[GGA-PBEsol] strontium lanthanum ruthenium arsenide SrLaRu4As4 (C2/m, no. 12): net magnetization = 0.0 Bohr magnetons per atom
[GGA-PBE] potassium manganese oxide KMn2O4 (C2/m, no. 12): theoretical density = 3.76 g cm⁻³, signed distance to the hull of all other phases (positive above) = 28 meV per atom, cohesion energy = 4.75 eV/atom, density of states at the Fermi energy = 0.49 per eV per atom
[r2SCAN meta-GGA] barium cerium oxide Ba3Ce4O9 (R3, no. 146): maximum magnetic moment on an individual atom = 0.93 Bohr magnetons, Js = 0.15 T, magnitude of the spin polarisation P at the Fermi energy = 97 %, energy of the lowest non-ferromagnetic order relative to the ferromagnetic state = 3 meV per magnetic atom
[r2SCAN meta-GGA] LaAl4 (I4/mmm): theoretical density = 3.87 g cm⁻³, signed distance to the hull of all other phases (positive above) = 5 meV per atom, cohesion energy = 4.04 eV/atom, density of states at the Fermi energy = 0.50 per eV per atom [measured: density = 4.08 g/cm³ (tetragonal, X-ray density)]
[r2SCAN meta-GGA] Cs2SF6 (R3m, no. 160), spin-paired calculation: theoretical minimum direct band gap = 4.46 eV
[LAK] Na5ZnSiP (Pmm2, no. 25): theoretical energy band gap = 0.3 eV
[r2SCAN meta-GGA] CsMgNbO4 (F-43m): formation energy = -2.7 eV/atom
[HSE06 hybrid DFT] cesium lithium zinc oxide CsLiZnO2 (I-4m2, no. 119): volume per atom = 15 Å³ per atom
[r²SCAN+U+rVV10] NbMoCl6 (P1) (remark: the magnetic order is undecided): maximum magnetic moment on an individual atom = 1.84 Bohr magnetons, Js = 0.00 T, energy of the lowest non-ferromagnetic order relative to the ferromagnetic state = -58 meV per magnetic atom
[r2SCAN meta-GGA] Ca2I2O7 (C2/m, no. 12): theoretical density = 3.86 g cm⁻³, signed distance to the hull of all other phases (positive above) = 96 meV per atom, cohesion energy = 3.89 eV/atom
[r2SCAN meta-GGA] potassium manganese arsenide K3MnAs2 (Ibam, no. 72): formation energy = -0.5 eV/atom
[GGA-PBEsol] BaBiF6 (Cmme): theoretical density = 5.92 g cm⁻³, density of states at the Fermi energy = 0.38 per eV per atom